First-principles data

r²SCAN gives Cs4Sb2O5 (space group Amm2) a calculated energy gap of 2.88 eV.
HSE06 gives RbBa3(N3)Te3 (space group P2/m) a calculated energy gap of 2.49 eV.
r²SCAN gives NiCu3Al7 (space group R3m) a calculated energy gap of 0.00 eV.
r²SCAN predicts that La2ON (space group I4_1/amd) has a calculated energy gap of 0.00 eV.